DFT results

[ωB97M-V/C-PCM//B3LYP-D4] the aqueous reaction HF + Sn(OH)3(OIn(OH)2(H2O)) → InF(OH)2(H2O) + Sn(OH)4, undissociated molecules at 1 mol/L in pure water, no explicit solvent (remark: checked against only a few measurements): Gibbs energy of reaction at 25 °C = -36.3 kJ/mol
[r²SCAN-D4/SMD//B3LYP-D4] the aqueous reaction CH3C(O)OOH + SiH2F2 → CH3COOH + SiHF2(OH), undissociated molecules at 1 mol/L in pure water, no explicit solvent (remark: checked against only a few measurements): Gibbs energy of reaction at 25 °C = -446.1 kJ/mol